DFT results

At the HSE06+D3 level, Cs2Cd2S3 (C2/m) shows a V/N of 29.9 Å3/atom.
According to the study of adsorption in HSE06 (starting from r2SCAN+rVV10's structures), the (101) surface of LaSnO (P4/nmm) (slab: large) has an OH adsorption energy (HSE06) of -0.61 eV.
According to r²SCAN, Ni2ScSbO6 (R3) has an enthalpy of formation of -2.00 eV/atom.
At the r²SCAN level, the (10-17) surface of Sc2MgN (R-3m) shows a surface formation energy of 1.26 J/m².
According to r²SCAN, Mg2In2S5 (P-3m1) has a V/N of 22.8 Å3/atom.
At the r²SCAN level, the (101) surface of Al2TeO6 (P42/mnm) shows a surface formation energy of 1.52 J/m².
According to r2SCAN+rVV10, a (100)-oriented Rh2CuZn3 surface (Cmmm) has a work function of 4.68 eV.
According to r²SCAN, CrNiB (Cmcm) (no spin) has a V/N of 9.0 Å3/atom.
According to HSE06+D3, Pb18TiGeO22 (I4) has a V/N of 17.7 Å3/atom.
At the r2SCAN+rVV10 level, arsenic monosulfide (As4S4) (C2/c) shows a total magnetic moment per atom of 0.00 μB per atom.
According to r²SCAN, TaTe5 (Cmcm) has a V/N of 33.6 Å3/atom.
At the r²SCAN level, YRuB2 (Pnma) shows a bulk modulus B of 191 GPa.
At the r2SCAN+rVV10 level, Nb25S48 (Cm) (remark: the magnetic order is undecided) shows a total magnetic moment per atom of 0.01 μB per atom.
At the the study of a defect in HSE06 (with r2SCAN+rVV10's lattice and size correction) level, a Se-for-N substitution in C6O3N6 (P6_3/m) shows a donor level below the CBM (HSE06) of 2.22 eV, an acceptor transition level of the defect above the valence band maximum (HSE06) of 3.23 eV and a deepest defect level from the nearest band edge (HSE06) of 1.41 eV.
At the r²SCAN level, Ta5Ge3B (P6_3/mcm) shows a shear modulus G of 123 GPa and a Young's modulus (Y) of 311 GPa.
At the HSE06, as a correction to r2SCAN+rVV10 level, the (001) surface of tetragonal Ru2Si3 (P-4c2) (remark: a learned potential puts a cut that couldn't be used 0.54 J/m² lower; the crystal distorts in a learned potential) shows a HSE06 ionisation potential (IP) for the lowest-energy facet of 4.77 eV and an E_vac − EC (HSE06) of 3.91 eV.